First-principles data

Task: estimate the r2SCAN result for Au substituting for Ni in ScNi4Ga [F-43m] (1 in 16).
Answer: substitution energy 0.44 eV

Task: estimate the r2SCAN+rVV10 result for Cd replacing Mg (Cd_Mg) in Mg6Si2N [Fm-3m, no. 225] (1 out of 48).
Answer: substitution energy 0.95 eV

Task: estimate the PBEsol result for Ta replacing Nb (Ta_Nb) in Sn5Nb [Pmma, no. 51] (1 out of 4).
Answer: substitution energy 0.49 eV

Task: estimate the HSE06 result for Ca replacing La (Ca_La) in LaSbP2 [Cm, no. 8] (1 out of 9) (remark: doubtful: it includes the strain energy of another functional's geometry).
Answer: substitution energy 1.71 eV